Computed values

CmZnPO in R3̄m
functional: r2SCAN shifted to the HSE06 gap
no(589 nm): 3.13
nc(589 nm): 3.23

Cs₃Rb₂Cl₃F₂ in I4/mmm
functional: r2SCAN+rVV10 shifted to the HSE06 gap
no(589 nm): 1.55
nc(589 nm): 1.54

CoGaRhO₄ in P4₁22
functional: r2SCAN+U shifted to the HSE06 gap
no(589 nm): 2.25
nc(589 nm): 2.27

Li₂AgCrCl₆ in R3
functional: r2SCAN+U shifted to the HSE06 gap
no(589 nm): 2.00
nc(589 nm): 2.02

C₁₀H₁₂CdN₁₀O₄S₂ in P2₁/c
functional: r2SCAN+rVV10 shifted to the HSE06 gap
n(589 nm) at 9° from the a axis: 1.65
nb(589 nm): 1.65
589 nm index of refraction with vibration direction nearly normal to (001): 1.91

K₄Y₃US₈ in R3̄m
functional: r2SCAN+rVV10 shifted to the HSE06 gap
no(589 nm): 1.95
nc(589 nm): 2.06

CaAu₂Br₈ in I422
functional: r2SCAN+rVV10 shifted to the HSE06 gap
no(589 nm): 2.45
nc(589 nm): 4.26

MgCl₂·2H₂O in C2/m
functional: r2SCAN+rVV10 shifted to the HSE06 gap
principal refractive index at 589 nm (axis inclined 38° to c): 1.58
nb(589 nm): 1.61
n(589 nm) at 47° from the a axis: 1.66

RbHgBrCl₂ in Cmcm
functional: r2SCAN+rVV10 shifted to the HSE06 gap
real part of the refractive index for E ∥ a at 589 nm: 1.93
nb(589 nm): 1.95
nc(589 nm): 1.93

BaOs2O6 in P-31m
functional: r2SCAN shifted to the HSE06 gap
no(589 nm): 3.08
nc(589 nm): 2.17

Sr₂Ni(SeO₃)₂Cl₂ in P2₁/c
functional: r2SCAN+U shifted to the HSE06 gap
refractive index at 589 nm normal to the ab plane: 1.81
real part of the refractive index for E ∥ a at 589 nm: 1.90
nb(589 nm): 1.90

Na₄BaCl₆ in Cmcm
functional: r2SCAN+rVV10 shifted to the HSE06 gap
real part of the refractive index for E ∥ a at 589 nm: 1.67
nb(589 nm): 1.66
nc(589 nm): 1.65

C₁₇H₁₈O in P1̄
functional: r2SCAN+rVV10 shifted to the HSE06 gap
principal refractive index at 589 nm (axis inclined 47° to c): 1.61
n(589 nm) at 4° from the a axis: 1.84
RI at 589 nm (vibration direction 43° from b): 1.97

Na4Dy3PuS8 in R-3m
functional: r2SCAN shifted to the HSE06 gap
no(589 nm): 2.33
nc(589 nm): 2.14

Hg₃Sb₂Br₂ in P1̄
functional: r2SCAN+rVV10 shifted to the HSE06 gap
RI at 589 nm (vibration direction 3° from b): 3.09
n(589 nm) at 45° from the a axis: 3.37
principal refractive index at 589 nm (axis inclined 33° to c): 3.70

NaMgBi in P4/nmm
functional: r2SCAN shifted to the HSE06 gap+SOC
no(589 nm): 3.80
nc(589 nm): 3.69